crystal, case, theory, remark, ¹⁷O C_Q [MHz], electric-field-gradient (EFG) asymmetry η
amorphous In-Zn-O with In:Zn = 1:1, "O atom (of a hydroxyl; neighbours Zn at 2.04 Å (which has 4 O), Zn at 2.12 Å (4 O), In at 2.36 Å (5 O); H at 0.974 Å; 0.97 Å from the defect) at interstitial H (charge -1; as a hydroxyl; nearest metals Zn at 2.3 Å, Zn at 2.5 Å, In at 2.8 Å, Zn at 3.3 Å and In at 3.3 Å)", r2SCAN meta-GGA, "such values missed their lab check; a learned potential made the glass; it may ionize in a larger cell; metals trap two of the electrons, and in HSE06 such forms are almost never as stable as charge +1", -5.64, 0.84